Relaxed structures from a DFT study of a regular O atom near the interface of SiO2 on Si0.5Ge0.5(001) strained to Si

They can include metastable forms and reference structures, such as a clean host or a free molecule. Learned potentials proposed many of the starting structures, and made any amorphous part.

A reaction's end (Ge44H7O69Si89, charge +1), relaxed in r2SCAN:
209
Lattice="10.8886 0 0 0 10.8886 0 0.5626 0.159 30.5215" pbc="T T T"
O 2.863 8.153 0.138
O 8.38 2.663 0.253
Si 4.391 4.145 0.628
Si 1.689 7.08 0.586
Si 3.931 9.317 0.624
Si 1.31 1.238 0.707
Si 7.495 7.343 0.75
Si 9.132 9.099 0.735
Si 7.28 1.541 0.761
Si 9.449 3.778 0.836
Si 2.795 5.39 1.868
Ge 5.617 8.223 1.936
Ge 5.716 2.797 2.043
Si 8.308 5.491 1.987
Ge 0.132 8.227 1.955
Si 2.804 10.872 1.999
Si 8.274 10.814 2.111
Ge 0.104 2.631 2.178
Ge 4.213 1.383 3.349
Ge 4.203 6.758 3.3
Si 1.531 4.079 3.394
Ge 9.708 6.786 3.419
Si 1.484 9.545 3.424
Si 7.018 4.154 3.466
Si 6.875 9.545 3.477
Ge 9.617 1.256 3.552
Si 2.871 8.166 4.733
Si 2.886 2.757 4.782
Si 8.318 2.756 4.846
Ge 0.164 5.389 4.844
Ge 5.552 5.426 4.824
Si 8.302 8.184 4.785
Ge 0.14 10.799 4.923
Ge 5.523 10.889 4.859
Ge 1.545 1.373 6.215
Ge 6.956 1.383 6.233
Si 4.191 4.075 6.229
Si 9.659 4.058 6.25
Ge 1.565 6.806 6.204
Ge 6.971 6.815 6.213
Si 4.148 9.501 6.208
Si 9.607 9.475 6.264
Ge 5.581 2.761 7.645
Si 2.862 5.41 7.632
Si 8.295 5.399 7.61
Ge 0.145 8.157 7.631
Ge 5.571 8.202 7.621
Si 2.832 10.841 7.617
Si 8.279 10.854 7.629
Ge 0.157 2.734 7.655
Ge 4.174 1.346 9.001
Ge 9.622 1.34 9.045
Si 1.543 4.07 9.047
Si 6.98 4.083 9.047
Ge 4.199 6.797 9.046
Ge 9.647 6.754 9.022
Si 1.505 9.515 9.037
Si 6.944 9.534 9.041
Si 2.882 2.729 10.434
Ge 11.029 5.371 10.448
Si 2.849 8.193 10.44
Si 8.292 8.153 10.383
Ge 5.546 10.88 10.43
Si 8.307 2.751 10.459
Ge 5.592 5.399 10.456
Ge 11.002 10.826 10.452
Ge 1.531 1.344 11.821
Ge 6.908 1.396 11.85
Ge 1.537 6.767 11.84
Si 9.587 9.465 11.805
Si 4.17 9.557 11.837
Si 4.214 4.057 11.857
Si 9.662 4.057 11.882
Ge 7.007 6.784 11.851
Si 2.906 5.394 13.249
Ge 10.945 8.1 13.2
Ge 5.575 8.207 13.175
Si 8.218 10.81 13.15
Ge 11.07 2.719 13.26
Si 8.341 5.399 13.292
Si 2.823 10.857 13.272
Ge 5.571 2.786 13.357
Ge 9.612 1.223 14.496
Si 1.448 9.418 14.546
Ge 4.276 6.817 14.622
Si 6.962 9.478 14.629
Ge 4.095 1.415 14.744
Si 1.59 4.064 14.657
Si 7.005 4.146 14.755
Ge 9.642 6.769 14.769
Si 8.417 2.676 15.947
Si 2.758 8.088 15.943
Ge 5.338 10.631 15.928
Si 10.957 10.719 15.856
Ge 11.13 5.371 16.103
Ge 5.833 5.72 16.144
Si 8.287 8.233 16.112
Si 3.025 2.989 16.224
O 1.087 0.904 16.558
H 6.196 0.662 17.068
Si 10.101 3.604 17.275
Si 4.27 4.568 17.362
Si 1.842 6.519 17.428
Si 3.866 9.499 17.399
Si 9.501 9.736 17.38
Si 7.563 1.305 17.599
Si 0.824 1.989 17.736
O 2.32 2.639 17.718
Ge 6.958 7.204 17.805
O 3.097 5.587 17.93
H 2.978 10.521 18.015
O 8.476 10.913 17.963
O 5.091 3.888 18.595
H 9.618 3.995 18.611
O 10.078 8.951 18.693
O 1.162 7.172 18.752
O 7.012 2.065 18.902
Si 5.335 8.557 18.908
O 0.359 1.171 19.048
Si 6.378 3.459 19.465
O 7.569 4.555 19.478
O 9.633 6.44 19.506
Si 10.701 7.671 19.484
Si 8.047 6.098 19.715
O 5.892 9.897 19.693
O 4.783 7.531 20.061
Si 10.967 1.243 20.644
O 5.846 3.197 20.941
O 9.375 1.18 20.991
O 11.111 8.165 20.961
O 0.701 2.637 21.133
Si 5.656 10.44 21.218
O 4.697 0.844 21.293
O 7.775 6.407 21.292
O 0.758 10.802 21.285
O 3.269 2.994 21.547
Si 4.578 7.694 21.673
Si 4.731 2.388 21.785
O 7.087 10.875 21.79
O 1.605 5.003 21.895
Si 10.989 9.461 21.929
O 3.053 7.299 22.016
O 4.947 9.234 22.041
Si 8.628 0.261 22.116
Si 1.784 3.384 22.069
O 9.405 9.73 22.162
O 5.536 6.704 22.501
Si 7.035 6.152 22.726
Si 2.346 6.094 22.838
O 7.019 4.585 23.157
O 5.236 2.554 23.311
O 0.833 9.179 23.328
O 8.725 0.996 23.539
O 1.481 2.861 23.561
O 3.492 5.257 23.617
O 7.705 7.007 23.919
O 1.357 6.698 23.952
Si 6.238 3.536 24.134
H 1.925 3.256 24.32
Si 0.688 8.066 24.491
O 10.036 7.756 24.764
Si 8.106 1.226 25.01
O 7.238 2.594 24.979
O 5.369 4.41 25.182
Si 3.932 5.137 25.161
Si 8.605 7.241 25.245
O 7.203 10.819 25.422
O 2.768 4.203 25.808
O 4.03 6.594 25.836
O 1.374 8.597 25.833
O 9.35 1.437 26.017
O 8.739 5.829 26.04
O 7.996 8.396 26.211
O 5.466 8.83 26.191
Si 6.9 9.571 26.425
H 2.818 10.613 26.352
O 0.783 2.684 26.653
Si 4.566 7.679 26.917
Si 2.165 9.448 26.959
Si 10.181 2.236 27.144
Si 2.055 3.566 27.113
O 9.385 3.613 27.489
Si 8.989 5.19 27.509
O 3.294 8.436 27.575
O 3.138 2.622 27.846
O 5.297 4.171 27.924
O 6.921 10.187 27.927
O 5.441 6.85 28.011
O 1.642 4.783 28.08
O 1.122 9.964 28.087
O 10.199 6.037 28.209
O 5.402 1.469 28.254
O 10.37 1.192 28.375
O 7.621 5.346 28.352
Si 4.587 2.835 28.524
Si 6.036 5.461 28.599
Si 6.167 0.245 29
Si 0.602 5.534 29.057
Si 11.026 10.769 29.084
O 9.909 9.746 29.681
O 1.421 6.727 29.78
H 7.753 7.274 29.842
O 5.102 10.226 29.822
O 7.256 0.92 29.978
O 4.436 3.134 30.113
O 10.937 4.464 30.126
H 2.441 2.286 30.218
O 5.752 5.399 30.204
O 0.931 0.333 30.415

A reaction's end (Ge44H7O69Si89, charge +1), relaxed in r2SCAN:
209
Lattice="10.8886 0 0 0 10.8886 0 0.5626 0.159 30.5215" pbc="T T T"
O 2.865 8.158 0.137
O 8.378 2.667 0.252
Si 4.394 4.142 0.624
Si 1.693 7.084 0.586
Si 3.938 9.319 0.623
Si 1.32 1.233 0.702
Si 9.137 9.099 0.745
Si 7.284 1.54 0.76
Si 9.445 3.783 0.839
Si 7.497 7.347 0.758
Si 2.799 5.392 1.865
Ge 5.619 8.228 1.942
Ge 5.718 2.796 2.043
Si 8.307 5.494 1.994
Ge 0.137 8.228 1.961
Si 2.814 10.877 2.001
Si 8.279 10.818 2.115
Ge 0.108 2.631 2.169
Ge 4.202 6.763 3.302
Ge 4.217 1.388 3.356
Si 1.531 4.082 3.391
Ge 9.71 6.79 3.425
Si 1.487 9.553 3.426
Si 7.016 4.158 3.469
Si 6.877 9.552 3.482
Ge 9.62 1.265 3.553
Si 2.873 8.175 4.738
Si 2.886 2.765 4.785
Si 8.319 2.764 4.849
Ge 0.168 5.395 4.847
Ge 5.551 5.433 4.827
Si 8.304 8.191 4.79
Ge 0.142 10.808 4.926
Ge 5.528 10.898 4.867
Ge 1.545 1.383 6.219
Ge 6.96 1.394 6.242
Si 4.189 4.086 6.234
Ge 1.564 6.817 6.208
Ge 6.97 6.824 6.217
Si 4.151 9.511 6.214
Si 9.66 4.068 6.253
Si 9.606 9.485 6.269
Si 2.863 5.424 7.638
Si 8.295 5.409 7.614
Ge 0.146 8.17 7.636
Ge 5.573 8.214 7.626
Si 2.834 10.855 7.622
Si 8.281 10.865 7.64
Ge 0.157 2.745 7.66
Ge 5.582 2.775 7.651
Ge 4.174 1.363 9.009
Ge 9.644 6.769 9.025
Si 1.505 9.53 9.042
Ge 9.628 1.352 9.055
Si 1.541 4.084 9.052
Si 6.978 4.099 9.055
Ge 4.198 6.813 9.052
Si 6.94 9.548 9.052
Si 2.884 2.751 10.443
Si 2.849 8.211 10.447
Si 8.294 8.17 10.391
Ge 5.537 10.893 10.444
Si 8.302 2.757 10.463
Ge 5.594 5.422 10.465
Ge 11.025 5.386 10.451
Ge 11.015 10.847 10.467
Ge 1.55 1.362 11.842
Ge 1.537 6.781 11.841
Si 9.594 9.482 11.81
Ge 6.904 1.407 11.86
Si 4.215 4.081 11.866
Si 9.655 4.069 11.879
Ge 6.998 6.816 11.863
Si 4.155 9.577 11.858
Ge 10.955 8.119 13.204
Ge 5.576 8.246 13.194
Si 8.21 10.808 13.157
Ge 11.076 2.744 13.258
Si 2.902 5.419 13.259
Si 8.327 5.411 13.282
Si 2.835 10.891 13.32
Ge 5.557 2.796 13.363
Ge 9.593 1.259 14.476
Ge 4.259 6.863 14.627
Si 1.439 9.441 14.57
Si 1.587 4.083 14.666
Si 7.004 4.147 14.746
Ge 9.643 6.77 14.744
Si 6.912 9.546 14.658
Ge 4.139 1.415 14.799
Si 10.914 10.754 15.853
Si 8.413 2.68 15.959
Si 2.804 8.183 15.984
Ge 11.122 5.395 16.101
Ge 5.799 5.71 16.122
Si 8.245 8.209 16.06
Ge 5.567 10.879 16.134
Si 3.019 3.001 16.231
O 1.071 0.885 16.581
Si 7.193 1.258 17.333
Si 10.098 3.615 17.278
Si 9.472 9.671 17.335
Si 4.215 4.617 17.374
Si 1.821 6.597 17.399
Si 3.977 9.613 17.395
Si 0.814 1.995 17.736
O 2.311 2.634 17.727
Ge 6.953 7.161 17.775
O 3.049 5.646 17.926
O 8.273 10.855 18.03
H 3.076 10.573 18.093
H 9.649 3.986 18.63
O 6.761 2.025 18.698
O 4.998 4.005 18.665
O 1.102 7.249 18.708
O 9.952 8.961 18.727
H 7.793 10.475 18.804
Si 5.379 8.553 18.888
O 11.209 1.172 19.041
Si 6.31 3.431 19.398
O 7.556 4.473 19.407
O 9.608 6.407 19.477
Si 10.639 7.666 19.474
Si 8.025 6.021 19.67
O 6.087 9.834 19.721
O 4.789 7.544 20.038
Si 10.96 1.23 20.639
O 5.88 3.115 20.899
O 9.365 1.167 20.994
O 11.055 8.143 20.953
O 0.712 2.609 21.14
O 4.707 0.789 21.233
Si 5.702 10.412 21.222
O 7.76 6.313 21.252
O 0.739 10.775 21.266
O 3.289 2.951 21.518
Si 4.748 2.333 21.745
Si 4.589 7.673 21.65
O 7.09 10.908 21.847
O 1.633 4.973 21.878
Si 10.971 9.441 21.922
O 3.063 7.281 21.996
O 4.974 9.209 22.025
Si 1.812 3.354 22.058
Si 8.642 0.268 22.152
O 9.391 9.722 22.17
O 5.544 6.678 22.474
Si 7.034 6.101 22.7
Si 2.359 6.074 22.82
O 6.996 4.541 23.147
O 5.249 2.49 23.275
O 0.827 9.156 23.311
O 8.777 0.995 23.57
O 1.523 2.834 23.554
O 3.503 5.244 23.607
O 1.361 6.679 23.927
O 7.724 6.958 23.881
Si 6.223 3.485 24.12
H 1.951 3.243 24.315
Si 0.689 8.041 24.477
O 10.037 7.729 24.752
Si 8.12 1.21 25.029
O 7.231 2.562 24.975
O 5.343 4.342 25.169
Si 3.932 5.117 25.154
Si 8.603 7.208 25.222
O 7.221 10.794 25.415
O 2.745 4.216 25.803
O 4.065 6.574 25.821
O 1.377 8.576 25.814
O 9.348 1.429 26.05
O 8.739 5.801 26.026
O 7.982 8.36 26.182
O 5.461 8.828 26.195
H 2.82 10.587 26.35
Si 6.905 9.55 26.421
O 0.787 2.68 26.666
Si 4.572 7.664 26.913
Si 2.161 9.423 26.95
Si 2.062 3.562 27.118
Si 10.188 2.232 27.167
O 9.39 3.607 27.505
Si 9.001 5.186 27.505
O 3.285 8.403 27.563
O 3.165 2.62 27.821
O 5.328 4.164 27.919
O 6.936 10.173 27.921
O 5.448 6.844 28.01
O 1.661 4.767 28.105
O 1.112 9.94 28.072
O 5.421 1.461 28.248
O 10.224 6.037 28.178
O 10.388 1.188 28.395
O 7.641 5.362 28.355
Si 4.608 2.831 28.515
Si 6.053 5.458 28.601
Si 6.182 0.234 28.996
Si 0.61 5.537 29.056
Si 11.04 10.754 29.088
O 9.917 9.742 29.689
O 1.424 6.734 29.777
H 7.753 7.284 29.849
O 5.112 10.219 29.816
O 7.269 0.911 29.975
O 4.443 3.134 30.101
O 10.919 4.484 30.125
H 2.442 2.282 30.208
O 5.763 5.394 30.203
O 0.966 0.305 30.409

A reaction's end (Ge44H7O69Si89, charge +1), relaxed in HSE06:
209
Lattice="10.8886 0 0 0 10.8886 0 0.5626 0.159 30.5215" pbc="T T T"
O 2.877 8.155 0.146
O 8.383 2.671 0.27
Si 4.408 4.162 0.627
Si 1.705 7.083 0.593
Si 3.948 9.316 0.629
Si 1.326 1.232 0.708
Si 7.289 1.542 0.765
Si 7.517 7.348 0.776
Si 9.153 9.106 0.751
Si 9.45 3.783 0.855
Si 2.814 5.403 1.875
Ge 5.632 8.228 1.949
Ge 5.723 2.801 2.046
Si 8.318 5.495 2.013
Ge 0.148 8.23 1.968
Si 2.811 10.866 2.004
Si 8.285 10.821 2.118
Ge 0.119 2.631 2.178
Ge 4.213 6.769 3.313
Ge 4.217 1.389 3.353
Si 1.546 4.087 3.395
Ge 9.72 6.795 3.435
Si 1.498 9.549 3.437
Si 7.023 4.159 3.478
Si 6.887 9.556 3.486
Ge 9.626 1.266 3.559
Si 2.884 8.177 4.747
Si 2.895 2.769 4.788
Ge 5.56 5.435 4.834
Si 8.312 8.198 4.795
Si 8.327 2.767 4.854
Ge 0.18 5.397 4.851
Ge 0.15 10.809 4.929
Ge 5.534 10.903 4.866
Ge 1.554 1.386 6.222
Ge 6.967 1.397 6.245
Si 4.196 4.088 6.238
Ge 1.576 6.817 6.215
Ge 6.98 6.827 6.221
Si 4.159 9.516 6.217
Si 9.668 4.071 6.255
Si 9.614 9.489 6.274
Si 2.874 5.425 7.643
Si 8.305 5.411 7.616
Ge 0.154 8.172 7.637
Ge 5.581 8.219 7.628
Si 2.843 10.856 7.624
Si 8.292 10.871 7.642
Ge 0.165 2.748 7.661
Ge 5.59 2.779 7.653
Ge 4.182 1.365 9.01
Ge 9.652 6.771 9.027
Si 1.515 9.532 9.042
Si 6.952 9.554 9.048
Ge 9.637 1.358 9.062
Si 1.551 4.086 9.052
Si 6.989 4.102 9.056
Ge 4.206 6.817 9.057
Si 2.891 2.753 10.441
Ge 11.036 5.389 10.45
Si 2.854 8.217 10.449
Si 8.302 8.177 10.385
Ge 5.553 10.898 10.44
Si 8.309 2.767 10.468
Ge 5.605 5.424 10.466
Ge 11.028 10.849 10.468
Ge 1.564 1.364 11.847
Ge 1.542 6.785 11.844
Si 9.598 9.486 11.805
Si 4.167 9.584 11.849
Ge 6.914 1.413 11.865
Si 4.22 4.081 11.862
Si 9.661 4.08 11.881
Ge 7.009 6.824 11.86
Ge 10.956 8.127 13.204
Ge 5.577 8.248 13.187
Si 8.221 10.808 13.155
Ge 11.075 2.741 13.254
Si 2.91 5.417 13.252
Si 8.341 5.432 13.282
Si 2.868 10.898 13.317
Ge 5.563 2.803 13.364
Ge 9.6 1.255 14.484
Si 1.466 9.448 14.546
Ge 4.264 6.86 14.62
Si 6.915 9.548 14.649
Si 1.59 4.081 14.651
Si 7.012 4.166 14.729
Ge 4.168 1.414 14.818
Ge 9.64 6.796 14.762
Si 10.947 10.743 15.835
Si 8.396 2.69 15.938
Si 2.8 8.174 15.966
Ge 11.127 5.394 16.084
Ge 5.813 5.721 16.115
Si 8.216 8.229 16.084
Si 3.013 3.004 16.22
Ge 5.592 10.856 16.157
O 1.068 0.878 16.601
Si 7.223 1.259 17.346
Si 10.086 3.619 17.251
Si 4.222 4.614 17.348
Si 9.499 9.68 17.319
Si 1.827 6.585 17.389
Si 3.966 9.596 17.379
Si 0.808 2.008 17.729
O 2.298 2.652 17.712
Ge 6.927 7.172 17.797
O 3.063 5.645 17.905
O 8.437 10.98 18.027
H 3.066 10.569 18.054
O 5.015 3.978 18.619
H 9.623 4.003 18.596
O 6.813 2.031 18.713
O 1.098 7.22 18.698
O 9.991 8.964 18.699
H 8.67 0.329 18.948
Si 5.322 8.543 18.91
O 11.214 1.209 19.057
Si 6.302 3.423 19.399
O 7.536 4.478 19.448
O 9.591 6.419 19.47
Si 10.642 7.659 19.457
Si 8.013 6.028 19.681
O 5.936 9.831 19.745
O 4.738 7.516 20.047
Si 10.935 1.206 20.646
O 9.31 1.051 20.891
O 5.811 3.088 20.876
O 11.053 8.14 20.935
O 0.617 2.578 21.229
O 4.662 0.766 21.307
O 7.76 6.332 21.261
Si 5.632 10.374 21.25
O 0.717 10.76 21.27
O 3.221 2.909 21.524
Si 4.551 7.641 21.658
Si 4.695 2.322 21.754
O 7.053 10.824 21.846
O 1.583 4.929 21.936
Si 10.963 9.418 21.921
O 3.032 7.226 22
Si 8.6 0.205 22.121
Si 1.762 3.313 22.107
O 4.909 9.174 22.061
O 9.384 9.686 22.181
O 5.531 6.661 22.467
Si 7.024 6.103 22.698
Si 2.331 6.04 22.847
O 6.989 4.539 23.128
O 5.207 2.523 23.271
O 0.83 9.132 23.3
O 8.753 0.995 23.503
O 1.52 2.787 23.605
O 3.485 5.224 23.626
O 7.706 6.947 23.892
O 1.348 6.664 23.952
Si 6.211 3.491 24.102
H 1.949 3.213 24.352
Si 0.677 8.034 24.478
O 10.023 7.735 24.732
O 7.221 2.549 24.928
Si 8.127 1.214 24.98
O 5.353 4.349 25.167
Si 3.937 5.113 25.165
Si 8.597 7.212 25.22
O 7.249 10.795 25.4
O 2.761 4.215 25.829
O 4.078 6.576 25.814
O 1.353 8.581 25.814
O 9.369 1.462 25.975
O 8.753 5.815 26.032
O 7.984 8.37 26.177
O 5.473 8.833 26.193
H 2.805 10.589 26.324
Si 6.913 9.562 26.413
O 0.796 2.682 26.673
Si 4.579 7.669 26.902
Si 2.154 9.426 26.936
Si 10.187 2.232 27.131
Si 2.066 3.564 27.134
O 9.389 3.605 27.482
Si 9.004 5.184 27.503
O 3.287 8.41 27.535
O 3.163 2.626 27.847
O 5.33 4.166 27.924
O 6.93 10.197 27.907
O 5.447 6.844 28.002
O 1.653 4.765 28.116
O 1.119 9.943 28.067
O 10.223 6.024 28.192
O 10.359 1.16 28.338
O 5.415 1.47 28.273
O 7.639 5.361 28.342
Si 4.608 2.841 28.531
Si 6.055 5.463 28.596
Si 6.187 0.241 29.002
Si 0.609 5.533 29.071
Si 11.036 10.76 29.068
O 9.933 9.745 29.696
O 1.432 6.722 29.792
O 5.133 10.217 29.828
H 7.784 7.265 29.87
O 7.275 0.915 29.98
O 4.444 3.16 30.11
O 10.92 4.488 30.144
H 2.498 2.285 30.25
O 5.772 5.405 30.198
O 0.959 0.356 30.372
